First-principles data

amorphous InGaZnO4, In atom (bonded to 6 O; 3.94 Å from the defect) at an O vacancy (charge 0; the missing O was bonded to 3 In and 1 Zn; nearest metals In at 1.7 Å, Zn at 1.7 Å, In at 2.3 Å, In at 2.6 Å and Ga at 3.6 Å)
functional: LAK on r2SCAN geometries
remark: such values missed their lab check, which had only other elements; a learned potential made the glass; the sign means little, as η is near 1
C_Q (e²qQ/h) of ¹¹⁵In: 312 MHz